With HSE06@PBE, we obtain for the (100) surface of ZrO2 (space group P42/nmc) (3.6 Å film) an electron affinity of 1.86 eV. Experiment gives ZrO2 (phase not stated) an electron affinity of 2.5 eV. Calculations on a (110) film of CeHfN2 (about 7 Å thick ({100} on the underlying cubic axes), with Lu for the outermost Ce) with DFT-PBEsol yield a density of states within about 0.2 eV of the Fermi level of 0.360 states/eV per atom.